Calculated properties

When neutral Si on the C site (Si$_{C}$) (next to 3 Si and 1 Sn) in SnSi$_4$C$_3$Ge$_2$ [P3m1, no. 156] (30-site supercell) is calculated with r2SCAN meta-GGA, the electronic DOS in a window of about ±0.4 eV centered on the Fermi energy is 0.135 states/eV per atom.

When a film, in (10$\bar{1}$0) orientation, of Mn$_2$Ge (thickness t ≈ 14 Å) is calculated with DFT-LDA, the calculated electronic band gap is 0.00 eV.